DFT results

When the band of the Ge-Si stretch of SiH2 bonded to C and Ge (one mode per cell) at the reacting site after the step SiH3CH3(g) → SiH2CH3* + H* (at the two atoms of one dimer (bare Ge and bare Ge)) on bare Ge(001)-2×1 (2.6 nm² supercell) is calculated with GGA-PBEsol (remark: the product may have lower forms), the ω_harm is 335 cm⁻¹. We ran r²SCAN on C on Al's site next to Mg on Al's site in alpha-Al2O3 in R-3c (charge +3, C1 symmetry, local vibrational mode: the highest of 3, mainly a stretch of O-C) (remark: its lab check passed, but had no case like this; the ground state's spin is unsure) and found that its harmonic vibrational wavenumber is 1446 cm⁻¹, its harmonic frequency with ¹³C substituted for ¹²C at the defect C atom is 1405 cm⁻¹ and its harmonic LVM frequency with one ¹⁶O located 1.28 Å from the defect C replaced by ¹⁸O is 1431 cm⁻¹. When the band of the antisymmetric Si-C stretch of CH3 bonded to Si (mixed with the skeletal bend at Si bonded to two C and two O; rock of CH3 bonded to Si; one mode per cell) at the reacting site after the step O-H* + SiMe3(OEt) → O-SiMe2(OEt)* + CH4 on amorphous SiO2 with 4.1 OH per nm² (1.5 nm² cell) is calculated with r2SCAN+rVV10 (remark: such values missed their lab check in r2SCAN+rVV10; one small patch, and a learned potential made the glass; the product may have lower forms), the ω_harm is 823 cm⁻¹ and the vibrational wavenumber in the harmonic approximation with hydrogen exchanged for deuterium is 739 cm⁻¹. We ran PBEsol at r2SCAN's lattice on In on Ga's site next to Si on Ga's site in beta-Ga2O3 in C2/m (charge +1, at a 6-fold site of Ga and a 4-fold site of Ga, C1 symmetry, local vibrational mode: the 2nd highest of 4) (remark: its lab check passed, but had no case like this) and found that its harmonic vibrational wavenumber is 879 cm⁻¹. When the band of the O-H stretch of hydrogen-bonded OH bonded to two Hf and Mo (one mode per cell) at the reacting site after the step N-H* + MoO2Cl2 → N-MoO2Cl* + HCl on aminated monoclinic HfO2(001), with 3.8 bridging NH2 and 3.8 bridging OH per nm² (1.1 nm² cell) is calculated with rev-vdW-DF2 (remark: such values missed their lab check in r2SCAN+rVV10; the product may have lower forms), the ω_harm is 3462 cm⁻¹. When a nitrogen–nitrogen defect pair (N_i–N_i) in AlN (aluminum nitride) (charge -2, Cs symmetry, local vibrational mode: the 2nd highest of 2, an asymmetric N-N-Al stretch) is calculated with HSE06 at r2SCAN's lattice, the harmonic vibrational wavenumber is 1071 cm⁻¹. When the band of the antisymmetric deformation of CH3 bonded to N (the higher in wavenumber of 2 such; 2 modes per cell) at the reacting site after the step SiMe3(NMe2) → SiMe3* + NMe2* on bare silver (111) substrate (1.2 nm² supercell) is calculated with r2SCAN+rVV10 (remark: such values missed their lab check in r2SCAN+rVV10; the product may have lower forms), the harmonic band position averaged over modes with intensities as weights is 1481 cm⁻¹ and the vibrational wavenumber in the harmonic approximation with hydrogen exchanged for deuterium is 1069 cm⁻¹. When a carbon–carbon defect pair (C_P–C_P) in InP (indium phosphide) (charge +2, Cs symmetry, local vibrational mode: the 2nd highest of 5, in a phonon gap) is calculated with PBEsol at r2SCAN's lattice (remark: its lab check passed, but had no case like this), the harmonic wavenumber for a supercell of 64 lattice sites with single-k-point sampling is 249 cm⁻¹. When the band of the symmetric C-H stretch of CH2 bonded to C and N (2 modes per cell) at the reacting site before the step O-H* + O-SiH2(NEt2)* → (O)2SiH2* + HNEt2 (earlier: SiH2(NEt2)2 binds at O-H and loses NEt2 as HNEt2) on amorphous InGaZnO4 with 6.9 OH/nm² (1.2 nm² supercell) is calculated with r2SCAN+rVV10 (remark: such values missed their lab check in r2SCAN+rVV10; one small patch, and a learned potential made the glass), the harmonic band position averaged over modes with intensities as weights is 2987 cm⁻¹, the anharmonic wavenumber estimated from a Morse potential is 2857 cm⁻¹ and the vibrational wavenumber in the harmonic approximation with hydrogen exchanged for deuterium is 2177 cm⁻¹. We ran GGA-PBEsol on the band of the Si-H stretch of SiH bonded to three Si (mixed with the antisymmetric Ge-H stretch of GeH3 bonded to Ge; 2 modes per cell) at the reacting site after the step Ge2H6(g) → GeH3* + GeH3* (at two bonded surface atoms (bare Ge and bare Ge)) on (110)-oriented silicon with hydrogen surface termination outside the reaction site (1.3 nm² supercell) (remark: the product may have lower forms) and found that its harmonic band position averaged over modes with intensities as weights is 2095 cm⁻¹. We ran rev-vdW-DF2 on the band of the C-H stretch of CH3 bonded to N (the highest in wavenumber of 3 such; 3 modes per cell) at the reacting site after the step Ti(NMe2)4 → Ti(NMe2)3* + NMe2* on ruthenium(0001) carrying a quarter monolayer of oxygen in hcp hollows, (2×2) (1.0 nm² supercell) (remark: such values missed their lab check in r2SCAN+rVV10; the product may have lower forms) and found that its harmonic band position averaged over modes with intensities as weights is 2900 cm⁻¹. We ran PBEsol at r2SCAN's lattice on Si on Ge's site next to Y on Ge's site in alpha-quartz GeO2 in P3121 (charge -1, C1 symmetry, local vibrational mode: the 3rd highest of 7, in a phonon gap) (remark: its lab check passed, but had no case like this; the structure may be metastable in r2SCAN) and found that its harmonic vibrational wavenumber is 639 cm⁻¹. We ran PBEsol at r2SCAN's lattice on a cadmium–silicon defect pair (Cd_Ga–Si_Ga) in GaN (gallium nitride) (charge 0, C1 symmetry, local vibrational mode: the highest of 10 found about its light atoms, mainly a stretch of N-Si) (remark: the defect has a further local mode, which wasn't calculated) and found that its harmonic vibrational wavenumber is 837 cm⁻¹. When the band of the N-H stretch of NH bonded to Hf and Si (one mode per cell) at the reacting site after the step N-H* + N-Hf(NH2)3* → (N)2Hf(NH2)2* + NH3 (earlier: HfCl4 binds at N-H and loses Cl as HCl, then NH3 replaces the grafted group's Cl with NH2, releasing HCl (three times)) on (0001) face of beta-Si3N4 carrying 6.0 NH2 sites and 6.0 NH sites per nm² (1.5 nm² supercell) is calculated with rev-vdW-DF2 (remark: such values missed their lab check in r2SCAN+rVV10; the product may have lower forms), the ω_harm is 3344 cm⁻¹. We ran r2SCAN+rVV10 on the band of the Si-Ge stretch of GeH3 bonded to Si (mixed with the motion of the slab's own bonds; 2 modes per cell) at the reacting site after the step Ge2H6(g) → GeH3* + GeH3* (at the two atoms of one dimer (bare Si and bare Si)) on otherwise H-covered Si0.5Ge0.5(001)-2×1 (2.5 nm² cell) (remark: the product may have lower forms) and found that its harmonic band position averaged over modes with intensities as weights is 414 cm⁻¹. When the band of the antisymmetric C-H stretch of CH2 bonded to C and Ru (2 modes per cell) at the reacting site after the step Ru(dmbd)(CO)3 → Ru(dmbd)(CO)2* + CO* (dmbd = 2,3-dimethylbutadiene) on bare Mo(110) (1.1 nm² cell) is calculated with r2SCAN+rVV10 (remark: such values missed their lab check in r2SCAN+rVV10; the product may have lower forms), the harmonic band position averaged over modes with intensities as weights is 3191 cm⁻¹, the anharmonic wavenumber estimated from a Morse potential is 3061 cm⁻¹ and the vibrational wavenumber in the harmonic approximation with hydrogen exchanged for deuterium is 2376 cm⁻¹. When a carbon–hydrogen defect pair (C_As–H_i) in c-BAs (charge -1, C3v symmetry, local vibrational mode: the 2nd highest of 7 found about its light atoms, a bend or wag of H across its bond to B, 2-fold degenerate) is calculated with HSE06 at r2SCAN's lattice (remark: further local modes may be missing), the harmonic wavenumber for a supercell of 64 lattice sites with single-k-point sampling is 910 cm⁻¹. We ran HSE06 at r2SCAN's lattice on P on Si's site next to P on Si's site in Si2N2O in Cmc21 (charge 0, C1 symmetry, local vibrational mode: the 2nd highest of 2, mostly of atoms other than the defect's P, in a phonon gap) (remark: its lab check passed, but had no case like this) and found that its harmonic vibrational wavenumber is 876 cm⁻¹. When the band of the antisymmetric Hf-O stretch of O bonded to Hf and three Zn (mixed with the Zn-O stretch of O bonded to Hf and three Zn; one mode per cell) at the reacting site after the step HfCl4 → HfCl3* + Cl* on clean wurtzite ZnO(10-10) (1.3 nm² supercell) is calculated with rev-vdW-DF2 (remark: such values missed their lab check in r2SCAN+rVV10; the product may have lower forms; less sure, as it couples to atoms that were held), the ω_harm is 519 cm⁻¹. When a chlorine–oxygen defect pair (Cl_Se–O_Se) in 2H-WSe2 in #194 (2H polytype, at the measured lattice, charge +1, C3v symmetry, local vibrational mode: the highest of 4) is calculated with r²SCAN, the harmonic vibrational wavenumber is 521 cm⁻¹, the harmonic vibrational frequency with ¹⁸O substituted for ¹⁶O at the defect O atom is 494 cm⁻¹ and the harmonic frequency for ³⁷Cl substituted for ³⁵Cl on the defect Cl is 520 cm⁻¹. We ran r²SCAN on an oxygen–oxygen defect pair (O_P–O_P) in GaP (gallium phosphide) (charge -2, C1 symmetry, local vibrational mode: the highest of 5, mainly a stretch of Ga-O) (remark: the cell may be too small) and found that its harmonic vibrational wavenumber is 608 cm⁻¹, its harmonic wavenumber for a supercell of 64 lattice sites with single-k-point sampling is 614 cm⁻¹ and its harmonic mode frequency ω (¹⁸O/¹⁸O defect instead of ¹⁶O/¹⁶O) is 577 cm⁻¹. When a loss peak (mostly the Mo-O stretch of O bonded to Mo) in the infrared difference spectrum (after less before, reacting groups only, field normal to the surface, 20 cm-1 line width) of the step MoO2Cl* → MoO2* + Cl* (earlier: MoO2Cl2 dissociates at its bond to Cl) on bare TiO2(101) (anatase) (1.2 nm² supercell) is calculated with r2SCAN+rVV10 (remark: such values missed their lab check in r2SCAN+rVV10; the product may have lower forms), the ω_harm is 1050 cm⁻¹. When a carbon–nitrogen defect pair (C_O–N_O) in HfZrO4 (hafnium zirconium oxide) in #7 (polar orthorhombic phase, Hf and Zr in alternate (001) planes, charge -1, at a 4-fold site of O and a 3-fold site of O, C1 symmetry, local vibrational mode: the only one, mainly a stretch of N-C) is calculated with r²SCAN (remark: its lab check passed, but had no case like this), the harmonic vibrational wavenumber is 844 cm⁻¹, the harmonic frequency with ¹³C substituted for ¹²C at the defect C atom is 827 cm⁻¹ and the localised-mode wavenumber in the harmonic approximation for ¹⁵N rather than ¹⁴N on the defect's N site is 834 cm⁻¹. When an aluminum atom occupying a lanthanum lattice site (Al_La) in hexagonal La2O3 in #164 (charge -1, Cs but nearly C3v symmetry, local vibrational mode: the 3rd highest of 4, mostly of atoms other than the defect's Al) is calculated with r²SCAN (remark: its lab check passed, but had no case like this), the harmonic vibrational wavenumber is 664 cm⁻¹. When a gain peak (mostly the antisymmetric C-H stretch of CH3 bonded to C; the lower in wavenumber of 2 such) in the infrared difference spectrum (after less before, reacting groups only, field normal to the surface, 20 cm-1 line width) of the step ZnEt2 → ZnEt* + Et* on bare iridium (111) substrate (1.0 nm² supercell) is calculated with r2SCAN+rVV10 (remark: such values missed their lab check in r2SCAN+rVV10; noisy force constants; the product may have lower forms), the ω_harm is 3022 cm⁻¹. When the band of the antisymmetric C-H stretch of CH3 bonded to N (3 modes per cell) at the reacting site after the step SiMe3(NMe2) → SiMe3* + NMe2* on W(110)-(2×1)-O surface, 0.5 ML O in threefold hollows (1.1 nm² supercell) is calculated with rev-vdW-DF2 (remark: such values missed their lab check in r2SCAN+rVV10; the product may have lower forms), the harmonic band position averaged over modes with intensities as weights is 2990 cm⁻¹. We ran PBEsol at r2SCAN's lattice on Li on Zn's site next to Li on Zn's site in zinc-blende ZnSe in F-43m (charge 0, Cs symmetry, local vibrational mode: the 3rd highest of 4) and found that its harmonic wavenumber for a supercell of 64 lattice sites with single-k-point sampling is 413 cm⁻¹. We ran GGA-PBEsol on the band of the bend of CH bonded to two C and two Ta (mixed with the C-C stretch of CH bonded to two C and Ta; the 5th highest in wavenumber of 9 such; 2 modes per cell) at the reacting site after the step RuCp2 → Ru(C5H5)* + C5H5* on bare Ta(110) (1.2 nm² cell) (remark: such values missed their lab check in r2SCAN+rVV10; the product may have lower forms) and found that its harmonic band position averaged over modes with intensities as weights is 941 cm⁻¹. We ran GGA-PBEsol on the band of the Al-Cl stretch of Cl bonded to Al (one mode per cell) at the reacting site after the step MoCl5 → MoCl4* + Cl* on bare aluminum (111) substrate (1.1 nm² supercell) (remark: such values missed their lab check in r2SCAN+rVV10; the product may have lower forms) and found that its ω_harm is 425 cm⁻¹.